DFT results

We ran vdW-DF on Ag2HfIn (space group P2/m, #10) and found that its formation energy from the elements is 0.05 eV per atom. We ran DFT-HSE06 on PbZrO3 (space group R-3c) and found that its formation energy from the elements is -2.57 eV per atom. When Ga3Al3P2Sb4 (space group P3m1) is calculated with DFT (LDA) (remark: doubtful: it includes the strain energy of another functional's geometry), the formation energy from the elements is -0.18 eV per atom. When BiNbO4 (space group P2/c) is calculated with DFT-HSE06, the formation energy from the elements is -2.12 eV per atom. We ran DFT-PBEsol on Ca2La2Zn (space group Cmcm, #63) and found that its formation energy from the elements is -0.03 eV per atom. We ran DFT-HSE06 on Nb2AlC (space group R-3m) and found that its formation energy from the elements is -0.56 eV per atom. We ran r2SCAN-L on Cd2PtAg (space group P4/mmm) and found that its formation energy from the elements is -0.21 eV per atom. We ran DFT (LDA) on bismuth(III) sulfide (Bi2S3) (space group C2/m, #12) and found that its formation energy from the elements is -0.39 eV per atom. In experiments on Bi2S3 (orthorhombic, Pnma), the formation enthalpy is -143.1 kJ/mol, or -0.2966 eV/atom (298 K). We ran DFT (LDA) on GeS3TeZr (space group P3m1, #156) and found that its formation energy from the elements is -0.78 eV per atom. We ran DFT (LDA) on Cu2Hf5Rh4Zr (space group I4/mmm, #139) (remark: doubtful: it includes the strain energy of another functional's geometry) and found that its formation energy from the elements is -0.58 eV per atom. When InN2Sc (space group Pmmn, #59) is calculated with DFT-r2SCAN, the formation energy from the elements is -1.03 eV per atom. When AuRuSn4 (space group P4/mmm, #123) is calculated with DFT-PBEsol, the formation energy from the elements is -0.16 eV per atom. When In2Al3Sb5 (space group R3m) is calculated with PET-OMat-S (machine-learned potential), the formation energy from the elements is -0.12 eV per atom. We ran MACE-MPA-0+D3(BJ) (machine-learned potential) on MgZn3S2Se2 (space group R3m) and found that its formation energy from the elements is -0.89 eV per atom. We ran DFT-PBEsol on BaPdCuGa (space group R3m) and found that its formation energy from the elements is -0.44 eV per atom. We ran SevenNet-l3i5 (machine-learned potential) on AgBa2Cd3 (space group R-3m, #166) and found that its formation energy from the elements is -0.25 eV per atom. We ran RPA@r2SCAN on AuO2Y (space group R-3m, #166) and found that its formation energy from the elements is -2.44 eV per atom. When AsGa3InNP2 (space group Pmm2, #25) is calculated with DFT-PBEsol, the formation energy from the elements is -0.27 eV per atom. When Ga4In2PSb5 (space group P3m1, #156) is calculated with DFT (LDA), the formation energy from the elements is -0.12 eV per atom. We ran r2SCAN+D3(BJ)-ATM on AgSSeY (space group Cmm2, #35) and found that its formation energy from the elements is -1.54 eV per atom. When CaSe4SnSr2 (space group P2/m, #10) is calculated with DFT-PBEsol, the formation energy from the elements is -1.63 eV per atom. When ScCdPd4 (space group F-43m) is calculated with DFT-PBEsol, the formation energy from the elements is -0.54 eV per atom. We ran AM05 on PPdY (space group P63/mmc, #194) and found that its formation energy from the elements is -1.31 eV per atom. When F2NiO2 (space group P-1, #2) is calculated with r2SCAN+rVV10, the formation energy from the elements is -1.18 eV per atom. We ran optB88-vdW on C4NbSi3 (space group P3m1, #156) (remark: doubtful: it includes the strain energy of another functional's geometry) and found that its formation energy from the elements is -0.09 eV per atom. We ran MACE-MPA-0 (machine-learned potential) on AcNaPb2S4 (space group I4/mmm, #139) and found that its formation energy from the elements is -1.20 eV per atom. We ran SevenNet-l3i5 (machine-learned potential) on Al2BaLaO6 (space group Fm-3m, #225) and found that its formation energy from the elements is -2.88 eV per atom. We ran RPA@r2SCAN on Cd2HgO3 (space group R-3m, #166) and found that its formation energy from the elements is -0.96 eV per atom. We ran r2SCAN+SOC on CaMgS3Sr (space group C2/c, #15) and found that its formation energy from the elements is -2.14 eV per atom. When Zr3ScAg4Ga4 (space group C2/m) is calculated with PET-OMat-S (machine-learned potential), the formation energy from the elements is -0.35 eV per atom. When Nb2V4N3 (space group C2) is calculated with DFT (LDA), the formation energy from the elements is -1.16 eV per atom. We ran DFT (LDA) on NVZr (space group P3m1, #156) and found that its formation energy from the elements is -1.35 eV per atom.